DFT results

With scalar-relativistic r2SCAN, we obtain for a two-atom system of uncharged B and Sr in free space (lowest unrestricted SCF solution located) a number of spin-up minus spin-down electrons with the atoms 0.4 Å apart of 1, a number of spin-up minus spin-down electrons with the atoms 0.45 Å apart of 1, a number of spin-up minus spin-down electrons with the atoms 0.5 Å apart of 1, a number of spin-up minus spin-down electrons with the atoms 0.6 Å apart of 1, a number of spin-up minus spin-down electrons with the atoms 0.7 Å apart of 1 and a number of spin-up minus spin-down electrons with the atoms 0.8 Å apart of 1. Calculations on an isolated pair of neutral Mg and Ni atoms (lowest electronic state found, spin-unrestricted) with scalar-relativistic r2SCAN yield a number of spin-up minus spin-down electrons with the atoms 0.15 Å apart of 2, a number of spin-up minus spin-down electrons with the atoms 0.2 Å apart of 2, a number of spin-up minus spin-down electrons with the atoms 0.25 Å apart of 2, a number of spin-up minus spin-down electrons with the atoms 0.3 Å apart of 0.00, a number of spin-up minus spin-down electrons with the atoms 0.35 Å apart of 0.00 and a number of spin-up minus spin-down electrons with the atoms 0.4 Å apart of 0.00. Calculations on a two-atom system of uncharged Ti and Zr in free space (lowest unrestricted SCF solution located) with scalar-relativistic MP2 (remark: unlike r2SCAN's) yield a number of spin-up minus spin-down electrons with the atoms 0.45 Å apart of 0.00, a number of spin-up minus spin-down electrons with the atoms 1.2 Å apart of 2, a number of spin-up minus spin-down electrons with the atoms 1.3 Å apart of 2 and a number of spin-up minus spin-down electrons with the atoms 1.4 Å apart of 2. With scalar-relativistic ωB97M-V, we obtain for an isolated pair of neutral Co and Os atoms (lowest electronic state found, spin-unrestricted) (remark: unlike r2SCAN's) a number of spin-up minus spin-down electrons with the atoms 1 Å apart of 1, a number of spin-up minus spin-down electrons with the atoms 1.5 Å apart of 1 and a number of spin-up minus spin-down electrons with the atoms 1.6 Å apart of 3.